DFT results

With r2SCAN on r2SCAN+rVV10 geometries, we obtain for a surface Hf atom (bonded to 6 O, and to Br of the adsorbate; 1.7 Å below the adsorbate-free surface's top heavy atom; one of 2 alike) beside the adsorbed product of the step O-H* + HfBr4 → O-HfBr3* + HBr on hydroxylated m-HfO2(-111) with terminal and bridging OH coverages of 2.3 and 2.3 nm⁻² (coverage 0.76 per nm²) (remark: the product may have lower forms) a Q_Bader of Hf (ground state) of 2.59 e and a q_Bader(Hf) with the core hole (hole charge included) of 2.70 e.